Calculated properties

| Crystal | Symmetry | Method | Result |
|---|---|---|---|
| HfNb$_{2}$Te$_{4}$Se$_{2}$ | P3m1 | r2SCAN+rVV10 | Hf 5d orbital occupancy per atom 2.7; Nb 4d orbital occupancy per atom 4.3; occupied Nb 4d band centre relative to E$_{F}$ -2.28 eV; Te 5s orbital occupancy per atom 1.8; occupied Te 5s band centre relative to E$_{F}$ -11.02 eV; Te 5p orbital occupancy per atom 4.2 |
| sodium iron zirconium fluoride (NaFeZr$_{2}$F$_{11}$) | C2/m | r2SCAN+U | electron band mass 7.20 mₑ |